Crystal & Case & Functional & Smallest angle between two Ru–C bonds at the same Ru atom [deg] & Largest carbon–ruthenium–carbon bond angle [deg] & Smallest C-Ru-allyl angle [degrees] & Largest C-Ru-allyl angle [degrees] \\
\hline
gaseous Ru(allyl)Br(CO)3⁺ & doublet, cation of: (allyl)bromotricarbonylruthenium & ωB97X-D3(BJ) & 91 & 171 & 92 & 118 \\